Calculations on V_O near the a-HfO2/a-SiO2 interface (a-HfO2 side of interface 1, d = 2.7 Å) with DFT-r2SCAN (remark: one site in one model; shallow levels aren't counted; includes a wider rearrangement of the stack; a lower structure may be missing) yield a stable charge state at the VBM of amorphous HfO2 of 2 e and a defect charge state with the Fermi level at the conduction band edge of amorphous HfO2 of 0.00 e.